- one F atom replacing one O atom in a-InGaZnO4 at a reduced density of 5.24 g/cm³, O site originally coordinated by two Ga at 1.82 and 1.89 Å and one Zn at 2.03 Å: HISS (remark: a learned potential made the glass; not checked against measurements; one site in one model) reaction energy E_r for occupying the vacant O site from ½F2 (charge state going from 0 to +1, electron chemical potential at the CBM, negative if downhill) -5.25 eV, reaction energy E_r for occupying the vacant O site from ½F2 (charge state going from +2 to +1, electron chemical potential at the CBM, negative if downhill) -5.14 eV